Computed values

We ran PBEsol ΔSCF on r²SCAN+rVV10 geometries on a surface Ti atom (bonded to 4 O, and to 2 F of the adsorbate; 1.2 Å below the adsorbate-free surface's top heavy atom; Ti-O 1.82 to 2.00 Å, Ti-adsorbate F 1.87 to 2.13 Å) beside reacted MoF6 (split into F4MoO (with O from the slab, on O and Ti) and 2 × F (on Ti)) on clean rutile TiO2(110) (at a coverage of 0.87/nm²) (remark: its lab check passed, but had no case like this; other products may be lower; less sure, as electrons probably drifted into a level that the hole pulls down; less sure for a transition metal in a compound) and found that its core-level Ti 2p3/2 binding-energy shift (relative to the substrate's own line) is 0.46 eV.